Simulation summary

crystal  space group  case  theory  result
Sc4Ir3Pd  Cmmm  -  DFT (LDA)  D(E) averaged from about 0.2 eV below to about 0.2 eV above E<sub>F</sub> 0.374 states/eV per atom
Ru<sub>8</sub>Co  I4/mmm  on the lattice of Fe8Co  GAM  D(E) averaged from about 0.2 eV below to about 0.2 eV above E<sub>F</sub> 1.532 states/eV per atom; near-E<sub>F</sub> spin polarization -12.25 %; highest spin magnetic moment among all atomic sites 1.709 μB
monteponite (CdO)  -  -  DFT (PBEsol)  D(E) averaged from about 0.2 eV below to about 0.2 eV above E<sub>F</sub> 0.235 states/eV per atom; average Fermi velocity 2.388 10⁵ m/s
Ca3RhO6  Fm-3m  -  AM05  D(E) averaged from about 0.2 eV below to about 0.2 eV above E<sub>F</sub> 0.713 states/eV per atom
ZrAu<sub>3</sub>  Pmmn  -  r2SCAN+SOC  D(E) averaged from about 0.2 eV below to about 0.2 eV above E<sub>F</sub> 0.459 states/eV per atom
tetragonal Fe₂USi₂  #139  +2.25% biaxial strain in the (001) plane  LDA (VWN)  D(E) averaged from about 0.2 eV below to about 0.2 eV above E<sub>F</sub> 0.894 states/eV per atom; highest spin magnetic moment among all atomic sites 0.005 μB
Nb3GaN  Cmcm  +0.8% biaxial strain in the (001) plane  DFT (r2SCAN)  D(E) averaged from about 0.2 eV below to about 0.2 eV above E<sub>F</sub> 0.465 states/eV per atom; elastic strain energy 2.144 meV per atom; mean biaxial stress (tension positive) 2.924 GPa
SrPtGa<sub>6</sub>  P4/mmm  -  AM05  D(E) averaged from about 0.2 eV below to about 0.2 eV above E<sub>F</sub> 0.283 states/eV per atom
MnScSb<sub>2</sub>  P-3m1  -  TASK  D(E) averaged from about 0.2 eV below to about 0.2 eV above E<sub>F</sub> 0.379 states/eV per atom; average Fermi velocity 5.875 10⁵ m/s; near-E<sub>F</sub> spin polarization 79.89 %; highest spin magnetic moment among all atomic sites 4.187 μB
MoCr2C  Cmcm  +1.5% uniaxial strain along [100]  DFT (r2SCAN)  D(E) averaged from about 0.2 eV below to about 0.2 eV above E<sub>F</sub> 0.707 states/eV per atom; elastic strain energy 2.636 meV per atom; uniaxial stress σ (positive in tension) 5.415 GPa
Mn<sub>2</sub>PtPdNi<sub>2</sub>  P4/mmm  at 4 GPa  LDA (VWN)  D(E) averaged from about 0.2 eV below to about 0.2 eV above E<sub>F</sub> 1.260 states/eV per atom; near-E<sub>F</sub> spin polarization -3.79 %; highest spin magnetic moment among all atomic sites 3.322 μB
HfTaGe  P4/nmm  -  rSCAN  D(E) averaged from about 0.2 eV below to about 0.2 eV above E<sub>F</sub> 0.335 states/eV per atom